DFT results

crystal  case  method  remark  core-level Rh 3d5/2 binding energy (from the Fermi level, calibrated to one measured line) [eV]  core-level Rh 3d5/2 binding-energy shift (relative to the substrate's own line) [eV]  initial-state part of the Rh 3d5/2 shift (relative to the substrate's own line) [eV]  final-state (screening) part of the Rh 3d5/2 shift (relative to the substrate's own line) [eV]
pristine rhodium (111) substrate  surface Rh atom (bonded to H and 9 Rh, and to Cl of the adsorbate; 0.1 Å above the adsorbate-free surface's top heavy atom) beside the adsorbed product of the step SiH2Cl* → SiH2* + Cl* (earlier: SiH2Cl2 dissociates at its bond to Cl), coverage 1.01 per nm²  r2SCAN ΔSCF on r2SCAN+rVV10 geometries  its lab check passed, but had no case like this; the product may have lower forms  306.87  -0.35  -0.39  0.04